DFT results

r²SCAN+rVV10 predicts that K<sub>2</sub>AgCuF<sub>6</sub> (space group P2<sub>1</sub>/c) has a formation enthalpy of -2.27 eV atom⁻¹.
r²SCAN+rVV10 predicts that SnNbO<sub>3</sub> (space group P-1) has a net magnetic moment μ of 0.00 μB per atom.
DFT (PBE) predicts that CrSnS<sub>2</sub>Cl (space group Pnma) has a formation enthalpy of -0.71 eV atom⁻¹.
r²SCAN+rVV10 gives BaBi2O4Cl (space group P4/mmm) a maximum local magnetic moment of 0.25 μB, a saturation magnetisation μ_0M_s of 0.08 T, a magnitude of the spin polarisation P at the Fermi energy of 91 % and an energy of the lowest non-ferromagnetic order relative to the ferromagnetic state of 0.3 meV per magnetic atom.
DFT (r2SCAN) predicts that Cu<sub>7</sub>O<sub>8</sub> (space group R-3m) (remark: the magnetic order is undecided) has a maximum local magnetic moment of 0.71 μB, a saturation magnetisation μ_0M_s of 0.10 T and a magnitude of the spin polarisation P at the Fermi energy of 35 %.
hybrid DFT (HSE06) predicts that LaCu<sub>3</sub>Fe<sub>4</sub>O<sub>12</sub> (space group C2/m) has a calculated direct band gap of 0.27 eV and a density of 6.19 g/cm^3.
r²SCAN+rVV10 gives LuBiSe<sub>3</sub> (space group P2<sub>1</sub>/m) a mean atomic volume of 28.8 Å³/atom.
hybrid DFT (HSE06) predicts that LiMgAlF<sub>6</sub> (space group P312) has a mean atomic volume of 9.9 Å³/atom.
r²SCAN+U predicts that KVTcO5 (space group P21/m) has a maximum local magnetic moment of 0.48 μB and a saturation magnetisation μ_0M_s of 0.10 T.
r²SCAN+U gives Li2FeF6 (space group C2/m) a density of 3.42 g/cm^3 and an E<sub>compound</sub> − E<sub>competing</sub> phases of 18 meV atom⁻¹.
hybrid DFT (HSE06) gives NaAgP<sub>2</sub>S<sub>6</sub> (space group P1) a formation enthalpy of -0.43 eV atom⁻¹.
r²SCAN+U predicts that KCrHfO<sub>4</sub> (space group Pm) has a maximum local magnetic moment of 2.47 μB, a saturation magnetisation μ_0M_s of 0.00 T and an energy of the lowest non-ferromagnetic order relative to the ferromagnetic state of -1.5 meV per magnetic atom.
hybrid DFT (HSE06) predicts that Li2ZnB2O5 (space group P1) has a formation enthalpy of -2.28 eV atom⁻¹.
r²SCAN+U predicts that V<sub>3</sub>O<sub>4</sub> (space group I4<sub>1</sub>/amd) has a density of 4.77 g/cm^3 and an E<sub>compound</sub> − E<sub>competing</sub> phases of -9 meV atom⁻¹.
hybrid DFT (HSE06) gives GdNBr3 (space group F222) a calculated direct band gap of 5.09 eV.
r²SCAN+U+rVV10 gives chromium difluoride (space group Pbca) a net magnetic moment μ of 1.33 μB per atom.
r²SCAN+U predicts that Li<sub>2</sub>CrReO<sub>6</sub> (space group R3) has a calculated E<sub>g</sub> of 1.36 eV.
r²SCAN+U predicts that BaFe<sub>2</sub>O<sub>3</sub> (space group Immm) has a mean atomic volume of 13.6 Å³/atom.
r²SCAN+U predicts that RbCo3O6 (space group C2/m) has a net magnetic moment μ of 0.00 μB per atom.
hybrid DFT (HSE06) gives beta-beryllia a formation enthalpy of -2.85 eV atom⁻¹. Experimentally, BeO (P63mc) has a formation enthalpy of -610.9 kJ/mol (298 K).
r²SCAN+U gives Li<sub>3</sub>FePdO<sub>5</sub> (space group C2/m) a net magnetic moment μ of 0.00 μB per atom.
DFT (r2SCAN) gives LiGd<sub>2</sub>ZnAl<sub>2</sub> (space group C2/m) a shear modulus μ of 41.8 GPa and a tensile modulus of 102 GPa.
DFT (r2SCAN) predicts that lanthanum tungsten nitride (space group C2/m) has a mean atomic volume of 20.7 Å³/atom.
DFT (r2SCAN) gives CuCdSi3As5 (space group P1) a net magnetic moment μ of 0.00 μB per atom.